Computed values

r2SCAN+D3(BJ) gives Zr2Pt3S5Se5 (space group No. 156) a theoretical largest eigenvalue gap in the neighborhood of the Fermi level of 0.307 eV and a theoretical highest occupied to lowest unoccupied eigenvalue gap of 0.307 eV. DFT (LDA) predicts that a (11-20)-oriented Ba2PtNi surface (space group No. 160) (6.5 Å thick) (remark: doubtful: it includes the strain energy of another functional's geometry) has a surface energy σ of 0.94 J m-2. DFT-r2SCAN gives a (110)-oriented Ti5Pt4Pd surface (space group No. 123) (3.9 Å thick) a DOS within ~0.2 eV of EF of 1.485 states/eV per atom. DFT-PBEsol predicts that a (100) film of Au6AgIn2 (about 9 Å thick, with Cu for the outermost In) has a DOS within ~0.2 eV of EF of 0.297 states/eV per atom. DFT (LDA) gives Pb4S2SeTe (space group No. 6) a theoretical largest eigenvalue gap in the neighborhood of the Fermi level of 0.236 eV and a theoretical highest occupied to lowest unoccupied eigenvalue gap of 0.236 eV. DFT-PBEsol predicts that CrRu8 (space group I4/mmm) has a theoretical bandgap energy of 0.00 eV. DFT-PBEsol gives MgNiP2O7 (space group No. 5) a maximum spin magnetic moment on a single atom of 1.620 μ_B. DFT-PBEsol gives a (100)-oriented Nb4Pt surface (space group No. 12) (13.2 Å thick) a surface energy σ of 3.32 J m-2. HISS gives a (110)-oriented K3BP2 surface (space group No. 15) (18.5 Å thick) a theoretical bandgap energy of 2.18 eV. PBEsol+DMFT gives MnCoNiSe3 (space group P21/m) a max. long-lived d moment (PM state) of 3.407 μ_B and a largest instantaneous d-electron local moment of 3.628 μ_B. DFT-HSE06 gives Au6InSn3 (space group Cmc21) (remark: doubtful: it includes the strain energy of another functional's geometry) a formation energy per atom of -0.06 eV atom⁻¹. SevenNet-0 (machine-learned potential) gives LaY2Ni4Zn2 (space group C2/m) a Voigt–Reuss–Hill shear modulus of 20.46 GPa, a Hill Young's modulus EH of 56.82 GPa, a Poisson's ratio (Voigt–Reuss–Hill average) of 0.389, a polycrystalline longitudinal sound velocity of 4.054 km s⁻¹, a transverse elastic wave velocity in the polycrystal of 1.730 km s⁻¹ and a ΘD (elastic) of 220.5 K. HISS gives CdSbP (space group No. 5) a theoretical bandgap energy of 1.03 eV. r2SCAN+D3(BJ)-ATM gives a (11-20)-oriented CdHg3Te4 surface (space group No. 160) (4.6 Å thick) (remark: doubtful: it includes the strain energy of another functional's geometry) a surface energy σ of 0.22 J m-2. HISS+SOC gives a (100)-oriented CdHg2S3 surface (space group No. 36) (12.4 Å thick) a theoretical direct gap Eg,dir of 2.377 eV. DFT-HSE06 gives the Ir_Rh defect in V7Rh (space group No. 229) (on 1 of 4 sublattice sites) (remark: doubtful: it includes the strain energy of another functional's geometry) a substitution energy of -0.80 eV.